First-principles data

Formula & Symmetry & System & Method & Result \\
\hline
Cu$_{2}$LaSi$_{2}$(101) slab & I4/mmm & terminated by a half-occupied layer of La, with Cu beneath & r2SCAN & outer atoms move out from slab middle (La) -0.20 Å \\
Te$_{4}$O$_{9}$(0001) slab & R$\bar{3}$ & terminated by 3 O, with 3 Te, 3 O and 3 O beneath & r²SCAN+rVV10 & outer atoms move out from slab middle (O) 0.05 Å \\
CsC$_{2}$O$_{2}$(111) slab & C2/m & O-terminated, with C beneath & r2SCAN & outer atoms move out from slab middle (O) -0.21 Å \\
tetragonal Mo2B & I4/mcm & (101) surface, ending in Mo over B & r2SCAN & outer atoms move out from slab middle (Mo) -0.16 Å \\
Ge$_{2}$Sb$_{2}$Se$_{5}$(01$\bar{1}$3) slab & P$\bar{3}$m1 & GeSbSe$_{2}$-terminated, with Se beneath & r²SCAN+rVV10 & outer atoms move out from slab middle (Ge) -0.09 Å; outer atoms move out from slab middle (Sb) 0.01 Å; outer atoms move out from slab middle (Se) -0.04 Å \\
GaZr2(PO4)3 & R-3c & (11-20) surface, ending in 2 O over half a plane of O, P, half a plane of O, 2 P, 2 O and 4 O & r2SCAN & outer atoms move out from slab middle (O) -0.12 Å \\
Bi$_{2}$PrLi$_{3}$(10$\bar{1}$0) slab & P$\bar{3}$m1 & terminated by Li (out of LiBi), with Bi (out of LiBi) and LiPr beneath & r2SCAN & outer atoms move out from slab middle (Li) 0.01 Å \\
Au$_{2}$V$_{3}$(103) slab & I4/mmm & terminated by a half-occupied layer of V, with V and Au beneath & r2SCAN & outer atoms move out from slab middle (V) -0.29 Å \\
GeF$_{3}$(210) slab & Fm$\bar{3}$m & F-terminated, with F and Ge$_{2}$F$_{2}$ beneath & r2SCAN & outer atoms move out from slab middle (F) -1.25 Å \\
tetragonal barium tungstate(001) slab & - & terminated by 2 O, with BaW beneath & r2SCAN & outer atoms move out from slab middle (O) -0.12 Å \\
Cu$_{2}$Lu(101) slab & Imma & terminated by 2 Cu, with Lu beneath & r2SCAN & outer atoms move out from slab middle (Cu) -0.08 Å \\
B2 BePd(110) slab & Pm$\bar{3}$m & BePd-terminated, with BePd beneath & r2SCAN & outer atoms move out from slab middle (Pd) -0.04 Å; outer atoms move out from slab middle (Be) -0.01 Å \\